Computed values

| Crystal | Case | Functional | Remark | Result |
|---|---|---|---|---|
| low-density amorphous structure of InGaZnO4 at 5.24 grams per cubic centimetre | O atom (bonded to 2 In and 1 Zn; 3.27 Å from the defect) at an O vacancy holding one H (charge -1; as H on metal; the missing O was bonded to 2 Ga and 1 Zn; nearest metals Ga at 1.8 Å, Ga at 1.9 Å, Zn at 2.4 Å, Zn at 3.1 Å and Zn at 3.3 Å) | LAK on r2SCAN geometries | such values missed their lab check; a learned potential made the glass; metals trap two of the electrons, and in HSE06 such forms are almost never as stable as charge +1 | quadrupole coupling C_Q of ¹⁷O 3.68 MHz |
| amorphous InGaZnO_x (In/Ga/Zn molar ratio 1/2/1) | O atom (bonded to 1 In and 2 Ga; 2.96 Å from the defect) at an O vacancy holding two H (charge 0; as two H on metals; the missing O was bonded to 1 In, 2 Ga and 1 Zn; nearest metals Zn at 1.9 Å, Ga at 2.0 Å, In at 2.2 Å, Ga at 3.0 Å and Ga at 3.2 Å) | r2SCAN | such values missed their lab check; a learned potential made the glass; includes a lasting rearrangement of the glass | quadrupole coupling C_Q of ¹⁷O 4.37 MHz; field-gradient asymmetry η 0.35 |
| amorphous InGaZnO_x (In/Ga/Zn molar ratio 5/1/6) | O atom (bonded to 1 In, 1 Ga and 2 Zn; 2.64 Å from the defect) at an O vacancy holding one H (charge -1; as H on metal; the missing O was bonded to 1 In, 1 Ga and 2 Zn; nearest metals Zn at 1.9 Å, Ga at 1.9 Å, In at 2.2 Å, Zn at 2.3 Å and Zn at 3.4 Å) | HSE06 on r2SCAN geometries | such values missed their lab check; a learned potential made the glass; it may ionize in a larger cell; metals trap two of the electrons, and in HSE06 such forms are almost never as stable as charge +1 | quadrupole coupling C_Q of ¹⁷O -2.81 MHz |
| amorphous In-Ga-Zn oxide (In:Ga:Zn = 1:1:4) | O atom (bonded to 1 Ga and 2 Zn; 3.31 Å from the defect) at interstitial H (charge -1; as H on metal; nearest metals Zn at 1.6 Å, Zn at 2.0 Å, Zn at 2.5 Å, Zn at 2.7 Å and Zn at 3.1 Å) | r2SCAN | such values missed their lab check; a learned potential made the glass; usually not the lowest form at this charge | quadrupole coupling C_Q of ¹⁷O 4.35 MHz; field-gradient asymmetry η 0.71 |
| Ga2O3 with an amorphous structure | O atom (bonded to 3 Ga at 1.83 to 1.98 Å) (the higher in coupling of 2 such), defect-free, quenched sample 1 | r2SCAN | such values missed their lab check; a learned potential made the glass | quadrupole coupling C_Q of ¹⁷O 5.97 MHz; field-gradient asymmetry η 0.53 |
| amorphous In-Zn oxide (In:Zn = 1:1) | O atom (bonded to 4 Zn; 2.60 Å from the defect) at an O vacancy holding two H (charge 0; as two H on metals; the missing O was bonded to 3 In and 1 Zn; nearest metals Zn at 1.9 Å, In at 2.1 Å, In at 2.2 Å, In at 2.7 Å and Zn at 3.2 Å) | LAK on r2SCAN geometries | such values missed their lab check; a learned potential made the glass | quadrupole coupling C_Q of ¹⁷O 2.02 MHz |
| amorphous In-Ga-Zn oxide (In:Ga:Zn = 2:1:2) | O atom (bonded to 3 In and 1 Zn; 3.05 Å from the defect) at an O vacancy holding one H (charge -1; as H on metal; the missing O was bonded to 2 In, 1 Ga and 1 Zn; nearest metals Zn at 1.9 Å, In at 2.0 Å, In at 2.5 Å, Ga at 2.6 Å and Zn at 3.2 Å) | HSE06 on r2SCAN geometries | such values missed their lab check; a learned potential made the glass; metals trap two of the electrons, and in HSE06 such forms are almost never as stable as charge +1 | quadrupole coupling C_Q of ¹⁷O 2.35 MHz |
| amorphous InGaZnO_x (In/Ga/Zn molar ratio 4/1/1) | O atom (bonded to 1 In, 2 Ga and 1 Zn; 3.39 Å from the defect) at an O vacancy holding one H (charge -1; as H on metal; the missing O was bonded to 3 In and 1 Zn; nearest metals Ga at 1.7 Å, In at 1.7 Å, In at 2.5 Å, In at 2.9 Å and Zn at 3.2 Å) | LAK on r2SCAN geometries | such values missed their lab check; a learned potential made the glass; metals trap two of the electrons, and in HSE06 such forms are almost never as stable as charge +1 | quadrupole coupling C_Q of ¹⁷O 1.58 MHz |
| amorphous InGaZnO_x (In/Ga/Zn molar ratio 2/1/1) | O atom (bonded to 2 In and 1 Ga; 2.94 Å from the defect) at an O vacancy holding one H (charge +1; as H on metal; the missing O was bonded to 3 In and 1 Zn; nearest metals Zn at 1.9 Å, In at 2.1 Å, In at 2.5 Å, In at 2.6 Å and Zn at 3.5 Å) | LAK on r2SCAN geometries | such values missed their lab check; a learned potential made the glass | quadrupole coupling C_Q of ¹⁷O 4.32 MHz |